DFT results

[SevenNet-0 (machine-learned potential)] SrSnHf2O6 (space group P4/mmm): frequency of the lowest Γ-point optical mode (negative values denote imaginary frequencies) = -165.8 cm-1
[GGA-PBEsol] MgSrO₄ (space group C2): frequency of the lowest Γ-point optical mode (negative values denote imaginary frequencies) = 149.4 cm-1, average ε_∞ = 3.448, directionally averaged long-wavelength refractive index = 1.857
[MACE-MPA-0 (machine-learned potential)] CuScTe₂ (space group R3̄m): frequency of the lowest Γ-point optical mode (negative values denote imaginary frequencies) = -49.54 cm-1
[MACE-MPA-0 (machine-learned potential)] AlCr₄N₃ (space group P6₃/mmc): frequency of the lowest Γ-point optical mode (negative values denote imaginary frequencies) = 45.83 cm-1